DFT results

Task: estimate the PBEsol on HSE06 geometries result for In on Hf's site next to S on O's site in monoclinic HfO2 (space group P21/c) (charge 0, spin 1/2, on the O site with 3 Hf at a mean 2.08 Å, about C1 symmetry, nucleus: Hf with 6 O at 2.07 to 2.19 Å and 1 S at 2.46 Å, 2.46 Å from the atom with the most spin) (remark: this charge is never the stable one; the isotropic part lacks core polarization).
Answer: isotropic ¹⁷⁷Hf hyperfine coupling a -9.41 MHz and axial ¹⁷⁷Hf hyperfine coupling b (A∥ = a + 2b) -0.45 MHz